Simulation summary

When the band of the Si-O stretch of O bonded to Mo and Si (mixed with the Mo-O stretch of O bonded to Mo and Si; one mode per cell) at the reacting site after the step O-MoCl3(OH)* + H2O → O-MoCl2(OH)2* + HCl (earlier: MoCl5 binds at O-H and loses Cl as HCl, then H2O replaces the grafted group's Cl with OH, releasing HCl) on hydroxylated α-cristobalite SiO₂(101) (single silanols, 4.9 OH/nm²) (1.6 nm² cell) is calculated with rev-vdW-DF2 (remark: the product may have lower forms), the average bond length for the stretching mode is 1.667 Å.